Compound & Case & Functional & Remark & Result \\
\hline
gaseous TaCl3(OiPr) & name: trichloro(isopropoxo)tantalum & binary-encounter-Bethe (BEB) theory on Hartree-Fock orbitals with an ωB97M-V threshold & not checked against measurements; Hartree-Fock's electronic state may differ from DFT's & total electron-impact ionization cross section at 8 eV 0.0945 Å²; total electron-impact ionization cross section at 10 eV 0.337 Å²; total electron-impact ionization cross section at 12 eV 0.547 Å²; total electron-impact ionization cross section at 15 eV 2.12 Å²; total electron-impact ionization cross section at 20 eV 7.08 Å²; total electron-impact ionization cross section at 30 eV 14.2 Å² \\
single Mo atom adsorbed on clean NiAl(110) & - & r²SCAN+rVV10 & this method missed its lab check on metal adatoms; functionals disagree on its spin & adsorption energy from the free atom (negative if bound) -2.831 eV \\
the aqueous cleavage of the Si-O bond of Si(OH)3-OH by water & 3 further explicit waters, in pure water, associative path & DLPNO-CCSD(T)/CBS//B3LYP-D4 plus ωB97M-V/SMD solvation & this method missed its lab check & Gibbs energy barrier at 25 °C (largest rise from the reactants or any minimum reached first) 101.2 kJ/mol; log10 of the Eyring rate per bond in s⁻¹ (25 °C, in pure water) -4.9 \\
SiH$_{3}$I_ads → SiH$_{2}$I_ads + H_ads on silicon-terminated NbSi$_{2}$(10$\bar{1}$2) & - & rev-vdW-DF2 & this method missed its lab check; it probably has a faster way to split; the saddle is mainly another motion than the bond's breaking & activation barrier from the adsorbed reactant 0.12 eV; energy of the transition state relative to the gas-phase reactant -0.39 eV \\